First-principles data

When B1 In4 N3 Ti8 (P-3m1) is calculated with DFT (r2SCAN), the volume is 14.8 Å³ per atom. We ran DFT (r2SCAN) on Ga3 Mg1 Pd4 Sr2 (P-4m2) and found that its volume is 20.4 Å³ per atom. When Ca1 In3 La5 (P-62m) is calculated with DFT (r2SCAN), the volume is 32.9 Å³ per atom. We ran r2SCAN+rVV10 on Br7 Nb3 O1 (P3m1) and found that its volume is 24.3 Å³ per atom.